Simulation summary

Within transition-state theory on HSE06-D3(BJ)//r2SCAN+rVV10, the reaction O-H* + MoCl5 → O-MoCl4* + HCl at a full inhibitor layer of (dimethylamino)trimethylsilane (bound by SiMe3(NMe2) + H* → SiC3H9* + C2H7N; 2.5 per nm²), less one molecule per cell, on amorphous HfO2 surface bearing 6.7 OH groups per nm² (1.19 nm² surface unit cell, gas-phase pressure of 10 Pa) (remark: not checked against measurements; from a constrained structure, not a true saddle; one patch of a glass that a learned potential made; the true top may be higher; with estimated vibrations) is found to have an Arrhenius Ea of the reaction from the adsorbed state at 400 °C of 2.19 eV, a log10 of the surface reaction rate constant relative to the adsorbed state, k in s⁻¹, T = 400 °C of -3.2 and a log10 of the reactive sticking coefficient at 400 °C of -3.2.
Ar at an interstitial site (Ar_i) in cubic yttrium sesquioxide (each chemical potential set to the energy per atom of the pure element) was studied in rev-vdW-DF2 with HSE06 band edges (remark: a lower state may be missing; not checked against measurements), where its formation energy ΔEf with the Fermi level at the center of the bandgap equals 3.97 eV and its favoured charge state with the Fermi energy at the middle of the band gap equals 0.00 e.
the transition state in the aqueous cleavage of the Sc-N bond of Sc(OH)2(H2O)-NHSc(OH)2(H2O) (a cluster model of ScN) by OH⁻ (3 further explicit waters, etchant at 1 mol/L, hydrolysis; at this point: Sc-N breaks and H transfer) was studied in ωB97M-V/SMD//B3LYP-D4, where its Wiberg index of the scissile Sc–N bond to the leaving group equals 0.14, its IAO charge on the central Sc atom equals 1.35 e and its IAO partial charge of the leaving nitrogen atom equals -1.02 e.
The reaction O-H* + SiCl4 → O-SiCl3* + HCl on amorphous SiO2 surface bearing 4.1 OH groups per nm² (1.45 nm² surface unit cell, gas-phase pressure of 10 Pa) was studied in transition-state theory on optB88-vdW//r2SCAN+rVV10 (remark: r2SCAN+rVV10 missed its lab check on sticking probabilities; one patch of a glass that a learned potential made; the adsorbed and transition states count from slightly different forms of the surface; the slab has a lower form), where its log10 of the site-normalised net rate (s⁻¹) at 150 °C, parallel reactions not considered equals -6.6, its log10 of the site-normalised net rate (s⁻¹) at 250 °C, parallel reactions not considered equals -5.5, its log10 of the site-normalised net rate (s⁻¹) at 350 °C, parallel reactions not considered equals -4.6 and its log10 of the site-normalised net rate (s⁻¹) at 450 °C, parallel reactions not considered equals -4.0.
The reaction Zr* + CO(g) → Zr(CO)* at a top Zr atom (originally bonded to 6 F) on β-phase ZrF4(100) (periodic surface cell, 1.54 nm² in area) was studied in rev-vdW-DF2//r2SCAN+rVV10 (remark: not checked against measurements), where its reaction energy of the ligand's uptake equals -0.35 eV.
Li on Al's site next to interstitial H in wurtzite AlN (P63mc) (charge 0, Cs but nearly C3v symmetry, atom: the defect's H, with 1 N and 1 Li as neighbours) was studied in r2SCAN, where its largest wavenumber from the one-atom partial Hessian (rest of the lattice frozen) equals 3432 1/cm, its second-highest vibrational wavenumber from the single-atom partial Hessian (all other atoms frozen) equals 739 1/cm and its Einstein wavenumber along the softest principal axis (all other atoms fixed) equals 654 1/cm.
MoO2F(a) → MoO2(a) + F(a) on the Mo(110) surface with a preadsorbed silicon density of 16.9 atoms/nm² (slab area 1.12 × 10⁻¹⁴ cm² per cell) was studied in harmonic transition-state theory on rev-vdW-DF2 (remark: this method missed its lab check on clean surfaces' barriers; the surface itself rearranges; the layer rearranges into a higher form than its reference, and a lower one may exist; an adsorbed state may be short-lived; the barrier may be too high, as the path starts above the reactants' lowest state), where its log10 of the forward rate coefficient in s⁻¹ at 200 °C equals 6.3, its log10 of the forward rate coefficient in s⁻¹ at 300 °C equals 7.5 and its log10 of the forward rate coefficient in s⁻¹ at 400 °C equals 8.3.
wurtzite AlN doped with 4.17% Fe on the cation sites (unstressed, disorder represented by a single Al46Fe2N48 quasirandom cell) was studied in PBEsol (remark: the same calculation in r2SCAN+rVV10 missed its lab check), where its ε∞ (E ⊥ c) equals 4.80 and its εzz^∞ (z ∥ c) equals 5.07.
A B atom occupying a P lattice site (B_P) in zinc-blende gallium monophosphide (F-43m, #216) (charge state -2, free-carrier scattering neglected, defect concentration 1 × 10²⁰ cm⁻³) was studied in r2SCAN + T-matrix and Boltzmann transport (remark: this method missed its lab check on dopants that give free carriers), where its κ_lat at 300 K with the defects modeled as pure mass disorder equals 96.9 W m⁻¹ K⁻¹.
Ni randomly substituted for Al in Ni2Al3 (P-3m1, #164) (Al-site fraction 20%, overall site fraction 12.0/100) was studied in PBEsol, where its volumetric mass density equals 5.54 g/cm³ and its ΔV/V0 vs. the defect-free crystal with equal site count (uncertainty ≥ 0.5 percentage points) equals -3.2 %.
Mo-site Cl in the (112)[1-10] symmetric tilt GB of MoSi2 (C11b) (solute concentration per unit boundary area: 4.89 nm⁻²) was studied in r2SCAN + Landauer transport (remark: this method missed its lab check on pure metals' clean boundaries; the solute changed the boundary's structure; may not be converged; sensitive to the cell, as the crystal has few channels), where its increase in resistance-area product over the clean boundary equals 56.2 fΩ m², its AR equals 71.1 fΩ m², its ⟨R⟩, average electron reflection probability equals 90.2 % and its Landauer G/A equals 0.01270 ×10¹⁵ S/m².
gaseous HfEt(OMe)3 was studied in PBE0-D3(BJ), where its d(Hf-C), centre to ligand equals 2.224 Å, its d(Hf-O), centre to ligand equals 1.911 Å, its intrinsic atomic orbital charge on the central Hf equals 1.52 e and its Bader partial charge on the Hf centre equals 2.55 e.
the Si(NH2)3-NHSi(NH2)3 + H3PO4 reaction in water (Si–N bond breaking, silicon nitride cluster model) (3 extra explicit H2O, [etchant] = 1 M, associative pathway) was studied in r2SCAN-D4/SMD//B3LYP-D4 (remark: this method missed its lab check; the change with temperature is unreliable; probably overstates the barrier, as another protonated group would leave first; ωB97M-V's Si-N barriers are far below those from measured etch rates), where its log10 k (Eyring, per bond, k in s⁻¹, 80 °C, 1 M etchant) equals 8.8 and its log10 k (Eyring, per bond, k in s⁻¹, 160 °C, 1 M etchant) equals 9.6.
interstitial F in amorphous In-Ga-Zn oxide (In:Ga:Zn = 1:3:6) (Fermi level at the conduction band minimum, against ½F2) was studied in HISS (remark: a learned potential made the glass; not checked against measurements), where its formation energy spread (1σ) over sites at charge -1 equals 0.35 eV.
Within RPBE//r2SCAN+rVV10, the reaction HF(g) → HF(surface, split or whole) on hydroxylated anatase TiO2(001) with 4.7 terminal OH/nm² after adsorption of 1.6 HF/nm² (periodic surface cell, 1.28 nm² in area) (remark: not checked against measurements; a rebuilt layer, which a real surface needn't reach) is found to have an avg. reaction energy, zero to current coverage of -0.60 eV and an average reaction energy from 0.8 per nm² to this coverage of -0.40 eV.
Within ωB97M-V//ωB97X-D3(BJ), the gas-phase dissociation ZnEt2(SMe2)⁻ (in loosely held pieces) → ZnEt(SMe2)⁻ (as loosely held pieces) + C2H5 (remark: not checked against measurements; more diffuse functions might bind the anion more; the ion is at best metastable; a dipole-bound anion wouldn't show in this basis) is found to have an E_diss at 0 K of 1.53 eV.